Calculated properties

According to DFT (r2SCAN), an In atom (bonded to 6 O at 2.09 to 2.28 Å) in InGaZnO4 in a low-density amorphous state at 5.24 g/cm³ (defect-free, quenched sample 6) (remark: such values missed their lab check, which had only other elements; a learned potential made the glass) has an indium-115 quadrupolar coupling C_Q of -192 MHz and an electric field gradient asymmetry parameter of 0.64. According to r²SCAN+rVV10, a loss peak (mostly the Si-H stretch of SiH bonded to three C) in the infrared difference spectrum (after less before, reacting groups only, field normal to the surface, 20 cm-1 line width) of the step SiH3(g) + H* → SiH4(g) (at a surface Si atom) on H-covered 4H-SiC(0001) (1.0 nm² cell) (remark: the product may have lower forms) has a ν̃_harm of 2172 cm⁻¹.